Task: estimate the r2SCAN+rVV10 shifted to the HSE06 gap result for monoclinic C₁₂H₈Cl₂N₂ in No. 14.
Answer: refractive index at 589 nm at 18° to the c axis 1.95, refractive index along the b axis at 589 nm 2.32 and refractive index at 589 nm in a direction 17° from the a axis 2.35

Task: estimate the r2SCAN+U+rVV10 result for triclinic C₁₂H₂₄Ba₂Cl₂N₄NiO₁₈ in No. 2.
Answer: E_VBM − E_VBM(opposite spin) 0.48 eV and opposite-spin conduction band edge above the CBM 0.02 eV